Calculated properties

Compound & System & Functional & Remark & Result \\
\hline
amorphous Al$_{2}$O$_{3}$ with 7.2×10¹⁴ OH/cm² & reaction HfI4 → HfI3* + I*, 1.11 nm² supercell & rev-vdW-DF2//r2SCAN+rVV10 & r2SCAN+rVV10 missed its lab check on barriers; one patch of a glass that a learned potential made; other bonds change too; the slab has a lower form & energy of the transition state with respect to the separated reactants -1.73 eV \\
bare W(110) & reaction HfCl4 → HfCl3* + Cl* at a full inhibitor layer of pentanenitrile (bound by BuCN → C5H8N* + ½ H2; 2.7 per nm²), 1.48 nm² cell & r2SCAN+rVV10 & not checked against measurements; the top may be a constrained point on the way into the layer & energy of the transition state with respect to the separated reactants -0.30 eV; shift of the transition-state energy by the inhibitor, inhibited less uninhibited surface, each at its best site 2.72 eV \\
clean (0001) facet of Ru & reaction HfCpCl3 → Hf(C5H5)Cl2* + Cl* (HfCpCl3 = trichloro(cyclopentadienyl)hafnium) at a full inhibitor layer of acetylacetone (enol) (bound by Hacac → C5H7O2* + ½ H2; 2.5 per nm²), less one molecule per cell,, 1.57 nm² supercell & r2SCAN+rVV10 & not checked against measurements; an unconfirmed saddle; the inhibitors move aside, over an unknown barrier & energy of the transition state with respect to the separated reactants -1.03 eV; E$_{a}$ from the adsorbed state 0.35 eV; shift of the transition-state energy by the inhibitor, inhibited less uninhibited surface, each at its best site 1.85 eV \\
clean (111) facet of Cu & reaction Hf(NEtMe)4 → C12H31HfN4* + H* (by C-H scission; Hf(NEtMe)4 = tetrakis(ethylmethylamido)hafnium) at a full inhibitor layer of 3-hexyne (bound by hexyne → C6H9* + ½ H2; 2.7 per nm²), less one molecule per cell,, 1.48 nm² supercell & rev-vdW-DF2//r2SCAN+rVV10 & not checked against measurements; the inhibitors move aside, over an unknown barrier & energy of the transition state with respect to the separated reactants 0.38 eV; E$_{a}$ from the adsorbed state 1.29 eV; shift of the transition-state energy by the inhibitor, inhibited less uninhibited surface, each at its best site 1.13 eV \\
hydroxylated m-ZrO$_{2}$(-111) with 4.5 bridging OH/nm² & reaction MoO2Cl2 → MoO2Cl* + Cl*, 1.33 nm² supercell & rev-vdW-DF2//r2SCAN+rVV10 & r2SCAN+rVV10 missed its lab check on barriers; other bonds change too & energy of the transition state with respect to the separated reactants -1.70 eV \\
amorphous HfO$_{2}$ with 6.7×10¹⁴ OH/cm² & reaction O-H* + HfCp2Cl2 → O-Hf(C5H5)Cl2* + CpH (HfCp2Cl2 = dichlorobis(cyclopentadienyl)hafnium) at a full inhibitor layer of (dimethylamino)trimethylsilane (bound by SiMe3(NMe2) + H* → SiC3H9* + C2H7N; 2.5 per nm²), 1.19 nm² supercell & optB88-vdW//r2SCAN+rVV10 & not checked against measurements; from a constrained structure, not a true saddle; one patch of a glass that a learned potential made & energy of the transition state with respect to the separated reactants 1.75 eV; E$_{a}$ from the adsorbed state 2.79 eV; shift of the transition-state energy by the inhibitor, inhibited less uninhibited surface, each at its best site 2.48 eV \\
clean (110) facet of Mo & reaction MoCl5 → MoCl4* + Cl* at a full inhibitor layer of butylphosphonic acid (bound by BuPO3H2 → PC4H10O3* + ½ H2; 5.9 per nm²), less one molecule per cell,, 1.54 nm² supercell & r2SCAN+rVV10 & not checked against measurements; an unconfirmed saddle; the inhibitors move aside, over an unknown barrier; the reference layer relaxed to a lower form & energy of the transition state with respect to the separated reactants -0.94 eV \\
amorphous SiO2 with 4.1 OH per nm² & reaction O-H* + AlMe2(OiPr) → O-AlMe2* + iPrOH (AlMe2(OiPr) = isopropoxodimethylaluminium) at a full inhibitor layer of acetic acid (bound by AcOH + OH* → C2H3O2* + H2O; 3.4 per nm²), less one molecule per cell,, 1.45 nm² cell & r2SCAN+rVV10 & not checked against measurements; one patch of a glass that a learned potential made; the slab has a lower form & energy of the transition state with respect to the separated reactants -0.99 eV; E$_{a}$ from the adsorbed state 0.46 eV; ΔE$_{rxn}$ (separated reactants → adsorbed products) -1.90 eV; E(separated products) − E(separated reactants) -0.87 eV \\
a-Si$_{3}$N$_{4}$ with 4.3 NH$_{2}$/nm² and 4.3 NH/nm² & reaction [C6H4N3]* + HfCl4 → Cl* + [C6H4N3]HfCl3 at a full inhibitor layer of benzotriazole (bound by benzotriazole + NH2* → C6H4N3* + NH3; 3.4 per nm²), less one molecule per cell,, 1.16 nm² supercell & ωB97M-V//r2SCAN+rVV10 & not checked against measurements; an unconfirmed saddle; its edge-sharing tetrahedra may be unusually reactive; one patch of a glass that a learned potential made; the slab has a lower form & energy of the transition state with respect to the separated reactants -0.85 eV; E$_{a}$ from the adsorbed state 0.72 eV \\
a-SiCN:H with 21 at.% H (modeled as Si$_{46}$N$_{32}$C$_{26}$H$_{28}$) & reaction Si-N + HF → Si-F + H-N of one molecule with one Si-N bond, one representative 1.73 Å bond, attacked Si coordinated by 2 N and 2 C, leaving N by 3 Si at 121° and 122° to that bond & r2SCAN+rVV10 & barely checked against measurements; the glass is a bond-switching model; this glass's gap and easiest reactions may be those of defects; probably about 0.2 eV too low, to judge by coupled cluster on molecules; the highest of 2 saddles; the attacked bond doesn't fully break & transition-state energy relative to the gas-phase molecule and pristine glass 1.06 eV; activation energy relative to the molecule's lowest-energy state next to the bond 1.47 eV \\
amorphous LaAlO3 & reaction La-O + NH3 → La-NH2 + H-O of one molecule with one La-O bond, at one 2.45 Å bond picked as typical, with the attacked La bonded to 6 O, and the leaving O to 1 Al and 3 La at angles of 99°, 112° and 121° to the bond & r2SCAN on r2SCAN+rVV10 geometries & barely checked against measurements; a learned potential made the glass; other bonds change too; probably about 0.2 eV too low, to judge by coupled cluster on molecules; the search is unsure in glasses with a metal; the attacked bond doesn't fully break; a higher saddle may lie on the way & transition-state energy relative to the gas-phase molecule and pristine glass 2.21 eV; activation energy relative to the molecule's lowest-energy state next to the bond 0.17 eV \\
bare TiN(100) & reaction [C6H18NSi2]* + Ru(EtCp)2 → EtCp* + [C6H18NSi2]Ru(EtCp) (Ru(EtCp)2 = bis(ethylcyclopentadienyl)ruthenium) at a full inhibitor layer of hexamethyldisilazane (bound by SiMe3(NHSiMe3) → Si2C6H18N* + ½ H2; 1.7 per nm²), 1.78 nm² cell & optB88-vdW//r2SCAN+rVV10 & not checked against measurements; from a constrained structure, not a true saddle; its electronic state is in doubt & energy of the transition state with respect to the separated reactants 5.13 eV; E$_{a}$ from the adsorbed state 6.37 eV \\
clean Si(001)-2×1 with rebonded SB steps & reaction Si2H6(g) → Si2H5* + H* (dissociative adsorption) at two neighbouring rebonded atoms at a step's foot (bare Si and bare Si), 4.73 nm² cell & r2SCAN+rVV10 & this method missed its lab check on barriers; the steps were kept buckled, though a level form with spins is lower in some methods & E$_{TS}$ − E(separated reactants) -0.53 eV \\
amorphous RuO$_{2}$ film on Ru(0001) bearing 3.8 OH/nm² (model of the native oxide on Ru) & reaction O-H* + HfCl4 → O-HfCl3* + HCl at a full inhibitor layer of acetic acid (bound by AcOH + OH* → C2H3O2* + H2O; 3.8 per nm²), less one molecule per cell,, 1.57 nm² supercell & rev-vdW-DF2//r2SCAN+rVV10 & not checked against measurements; from a constrained structure, not a true saddle; its electronic state is in doubt; one patch of a glass that a learned potential made; the reference layer relaxed to a lower form; the true top may be higher & energy of the transition state with respect to the separated reactants -0.94 eV; E$_{a}$ from the adsorbed state 0.50 eV; shift of the transition-state energy by the inhibitor, inhibited less uninhibited surface, each at its best site -0.28 eV \\
amorphous phase of Ta$_{2}$O$_{5}$ & reaction Ta-O + NH3 → Ta-NH2 + H-O of one molecule with one Ta-O bond, attack on Ta bonded to 5 O, cleaving one 1.92 Å bond to O that bridges 2 Ta at 153°, site chosen for low product energy & PBE0-D3(BJ) on r2SCAN+rVV10 geometries & barely checked against measurements; a learned potential made the glass; probably about 0.2 eV too low, to judge by coupled cluster on molecules; the search is unsure in glasses with a metal; the attacked bond doesn't fully break & transition-state energy relative to the gas-phase molecule and pristine glass 0.91 eV; activation energy relative to the molecule's lowest-energy state next to the bond 1.71 eV \\
hydrogenated amorphous silicon carbonitride (SiCN:H) with 39% H (modelled as Si36N22C28H54) & reaction Si-H + HF → Si-F + H2 of one molecule with one Si-H bond, at one 1.5 Å bond picked for a low transition state, with the attacked Si bonded to 1 H, 2 N and 1 C, and the leaving H to 1 Si & r2SCAN+rVV10 & barely checked against measurements; the glass is a bond-switching model; probably about 0.2 eV too low, to judge by coupled cluster on molecules; the highest of 2 saddles & transition-state energy relative to the gas-phase molecule and pristine glass 0.61 eV; activation energy relative to the molecule's lowest-energy state next to the bond 1.03 eV \\
amorphous phase of Si$_{4}$O$_{5}$N$_{2}$ & reaction Si-O + H2O → Si-OH + H-O of one molecule with one Si-O bond, for one 1.65 Å Si–O bond selected for low transition-state energy, attacked Si coordinated by 2 O and 2 N, leaving O by 2 Si, Si–O–Si angle 91° & r2SCAN on r2SCAN+rVV10 geometries & barely checked against measurements; a learned potential made the glass; probably about 0.2 eV too low, to judge by coupled cluster on molecules; the highest of 2 saddles & transition-state energy relative to the gas-phase molecule and pristine glass 0.17 eV; activation energy relative to the molecule's lowest-energy state next to the bond 0.25 eV \\
borophosphosilicate glass (Si$_{28}$B$_{6}$P$_{4}$O$_{75}$, B:P:Si = 3:2:14) & reaction P=O + H2O → P(OH)-OH of one molecule with one P=O bond, averaged over 3 representative bonds & r2SCAN+rVV10 & barely checked against measurements; the glass is a bond-switching model; probably about 0.2 eV too low, to judge by coupled cluster on molecules & transition-state energy relative to the gas-phase molecule and pristine glass 0.85 eV \\
bare Si(001)-2×1 surface & reaction AsH3(g) → AsH2* + H* (dissociative adsorption; AsH2 goes to the Si atom and H to the P atom) at the two atoms of one dimer (bare Si and bare P), 2.36 nm² surface cell & r2SCAN+rVV10 & this method missed its lab check on barriers & E$_{TS}$ − E(separated reactants) 0.02 eV; barrier for the reverse reaction 1.65 eV \\